Simulation summary

orthorhombic BaPbZr₂O₆ (space group Amm2) by DFT (PBEsol) => mass density 7.106 g cm⁻³, mean distance to the closest neighbouring atom 2.161 Å, cell length a 8.318 Å, lattice constant b 5.881 Å, c lattice constant 5.952 Å, average Zr-site bond length (6 nearest neighbors) 2.094 Å
HfZrSn2O8 (space group P2) by TPSS => average electron effective mass 0.40 mₑ
monoclinic RuRh (space group C2), at 4 gigapascals by r2SCAN meta-GGA => distance from Ru to its farthest first-shell neighbor 2.701 Å, volume change -1.233 %
trigonal InGaNSb (space group P3m1), biaxially strained by -3% in the (0001) plane by MACE-MPA-0 (machine-learned potential) => E_strained − E_unstrained 10.41 meV atom⁻¹, average in-plane stress (σ_xx + σ_yy)/2 (tensile > 0) -2.402 GPa
WMoTe₄, nanosheet by rev-vdW-DF2 => E_vac − E_VBM 4.8 eV
monoclinic SnSi₄C₂Ge₃ (space group Cm), biaxially strained by +1% in the (001) plane by DFT (PBEsol) => DOS within ~0.2 eV of E_F 0.071 states/eV per atom, E_strained − E_unstrained 2.169 meV atom⁻¹, average in-plane stress (σ_xx + σ_yy)/2 (tensile > 0) 1.984 GPa
monoclinic Mg₂GeSiN₄ (space group Pc), uniaxial strain ∥ [100]: +1.6% by DFT (PBEsol) => cell length a 5.166 Å, lattice constant b 6.518 Å, c lattice constant 5.371 Å, mass density 3.771 g cm⁻³, mean distance to the closest neighbouring atom 1.863 Å, shortest center-to-vertex distance in the N coordination polyhedron 1.753 Å
hexagonal PbHgSe₂ (space group P6̄m2) by vdW-DF2 => DOS within ~0.2 eV of E_F 0.175 states/eV per atom
orthorhombic BeCd₂HgTe₄ (space group Pmm2) by MACE-MPA-0+D3(BJ) (machine-learned potential) => volume 32 A^3/atom
monoclinic InGaAsSb (space group Pm) by DFT (PBEsol) => total energy with respect to the Pmm2-ordered phase 4.030 meV atom⁻¹
tetragonal Ba₂SnTiO₆ (space group P4/mmm) by rigid-ion Morse (force field) => lowest zone-centre optic mode frequency (negative when imaginary) 108.4 cm⁻¹
tetragonal ScLuAl₂O₆ (space group I4̄2m) by DFT (PBE) (remark: without LO-TO splitting) => highest phonon wavenumber at q = 0 (without LO–TO splitting) 831 cm⁻¹
hexagonal MoTaS₃Se (space group P6̄m2) by DFT (PBE) (remark: doubtful: it includes the strain energy of another functional's geometry) => ΔE_f -0.9 eV/atom
monoclinic InGaAlN₃ (space group Cm), biaxially strained by -1.2% in the (010) plane by revPBE => hole effective mass (harmonic mean over directions) 0.580 mₑ
rhombohedral GaBP₂ (space group R3m), biaxially strained by +2% in the (0001) plane by DFT (PBE) (remark: without LO-TO splitting) => highest phonon wavenumber at q = 0 (without LO–TO splitting) 709 cm⁻¹
orthorhombic YIn₂N₃ (space group Immm), biaxially strained by +1.6% in the (001) plane by DFT (PBE) => volume 14 A^3/atom
tetragonal La2CoO4 (space group I4/mmm) by CHGNet 0.3.0 (machine-learned potential) (remark: without LO-TO splitting) => highest phonon wavenumber at q = 0 (without LO–TO splitting) 408 cm⁻¹
trigonal MgPbZnS₃ (space group P3m1) by DFT (PBE) => hole effective mass (harmonic mean over directions) 0.399 mₑ
trigonal TiTaNb₄N₆ (space group P3m1) by PET-OMat-S (machine-learned potential) => volume 11 A^3/atom
TiO2-II (space group Pbcn), +1.5% biaxial strain in the (100) plane by DFT (PBE) => hole effective mass (harmonic mean over directions) 1.132 mₑ, E_strained − E_unstrained 3.960 meV atom⁻¹, average in-plane stress (σ_xx + σ_yy)/2 (tensile > 0) 4.254 GPa [lab value: unstrained TiO2 (anatase, I41/amd): hole mass 0.8 m_e (298 K)]
monoclinic Ti₄GeSi₇ (space group C2) by DFT (PBEsol) => DOS within ~0.4 eV of E_F 0.351 states/eV per atom
GeYSbTe₄, nanosheet by r2SCAN meta-GGA => calculated smallest valence-to-conduction band gap at the same k-point 0.838 eV
tetragonal SrCoTeO₂ (space group P4/mmm) by PET-OMat-S (machine-learned potential) => volume 19 A^3/atom
tetragonal YTaCu₂Si₄ (space group P4mm), biaxially strained by +0.8% in the (110) plane by MACE-MPA-0 (machine-learned potential) => volume 16 A^3/atom
rhombohedral SiGe (space group R3̄m), uniaxial strain ∥ [112̄0]: +1% by Tersoff (force field) => lowest zone-centre optic mode frequency (negative when imaginary) 124.1 cm⁻¹
orthorhombic Fe₄Co₃Ni (space group Cmmm), shear strain of +3% between the [100] and [010] directions by DFT (PBEsol) => mean distance to the closest neighbouring atom 2.398 Å, shortest center-to-vertex distance in the Fe coordination polyhedron 2.394 Å, distance from Fe to its farthest first-shell neighbor 2.848 Å
tetragonal Ba₂SrTi₃O₉ (space group P4mm) by DFT (PBE) => ΔE_f -3.1 eV/atom
SnSi3Se8 (space group P-4) by DFT (PBEsol) => ΔE_f -0.4 eV/atom
monoclinic GeSiO₄ (space group P2₁/c) by r2SCAN meta-GGA => calculated electronic band gap 3.1 eV
alpha-Zr (space group P63/mmc) by PET-OMat-S (machine-learned potential) => elastic tensor component C44 28.25 GPa, Poisson's ratio (Voigt–Reuss–Hill average) 0.355, longitudinal acoustic velocity (polycrystalline average) 4.425 km/s, v_t (polycrystal) 2.096 km/s, θ_D^el 245.4 K [lab value: C44 32.07 GPa (α, hcp, single crystal, 292.85 K, adiabatic), Poisson's ratio 0.34 (298 K), longitudinal speed of sound 4650 m/s, or 4.65 km/s (hexagonal, 298 K), transverse speed of sound 2250 m/s (hexagonal, 298 K), Debye temperature 290 K (calorimetric, limit T to 0 K)]
rhombohedral In₂GaAlO₆ (space group R3) by DFT (PBE) (remark: doubtful: it includes the strain energy of another functional's geometry) => ΔE_f -1.9 eV/atom
InGaP2 (space group P-4m2) by GW (G0W0@PBE) => calculated electronic band gap 1.4 eV [lab value: Ga0.5In0.5P (alloy, F-43m): band gap 1.98 eV]